First-principles data

V_Zr on ZrSi(010) (CrB prototype, Si termination), non-reconstructed surface, lowest-γ termination by PBEsol + transition-state theory with r2SCAN vibrations (remark: the same calculation in r2SCAN missed its lab check on pure metals' adatoms) -> log10[Dd (cm²/s)] across [001] at T = 300 °C -26.6, log10 of the surface mass-transport diffusivity δD (cm³/s) at 100 °C across [001], stoichiometric crystal -73.5, log10 of the surface mass-transport diffusivity δD (cm³/s) at 300 °C across [001], stoichiometric crystal -50.5, log10 of the surface mass-transport diffusivity δD (cm³/s) at 400 °C across [001], stoichiometric crystal -44.1
Cu vacancy on Al-terminated C2/m CuAl(11-1), topmost atoms moved to the most stable positions found in the ideal cut's cell, axes with β = 125° by RPBE + transition-state theory with r2SCAN vibrations (remark: the same calculation in r2SCAN missed its lab check on pure metals' adatoms; a lower path may exist; another, rearranged cut of this plane is lower; this form of the face wouldn't be stable in equilibrium) -> log10 of the single-defect diffusivity in the [1-10] direction in cm² s⁻¹ at 300 °C -12.4
Lu adatom on the mixed Al–Lu termination of L1_2-type Al3Lu(100), non-reconstructed surface, lowest-γ termination by PBEsol + transition-state theory with r2SCAN vibrations (remark: the same calculation in r2SCAN missed its lab check on pure metals' adatoms; the barrier is too low for transition-state theory) -> log10 D_defect (cm²/s) at 300 °C -4.7, log10 of the surface mass-transport diffusivity δD (cm³/s) at 100 °C, stoichiometric crystal -48.0, log10 of the surface mass-transport diffusivity δD (cm³/s) at 300 °C, stoichiometric crystal -34.6, log10 of the surface mass-transport diffusivity δD (cm³/s) at 400 °C, stoichiometric crystal -30.8
NiSi (Pnma), interstitial Si by RPBE + transition-state theory with r2SCAN vibrations (remark: the same calculation in r2SCAN missed its lab check on diffusion in compounds; its lowest form is Si on Ni's site plus Ni interstitial) -> log10 Dd ∥ c (defect diffusivity in cm²/s, T = 300 °C) -10.6
trigonal Pd2Al3 (#164), substitutional Pd on the Al sublattice paired with a single Al vacancy by PBEsol + transition-state theory with r2SCAN vibrations (remark: the same calculation in r2SCAN missed its lab check on diffusion in compounds; its lowest form is 2 × Al vacancy plus Pd interstitial; a lower path may exist) -> base-10 logarithm of the point-defect diffusivity (cm²/s) at 300 °C for migration within the basal plane -11.0
cubic Al3Sc (#221), V_AlV_Sc by RPBE + transition-state theory with r2SCAN vibrations (remark: the same calculation in r2SCAN missed its lab check on diffusion in compounds; a lower path may exist) -> log10(D_defect / cm² s⁻¹) at 300 °C -16.5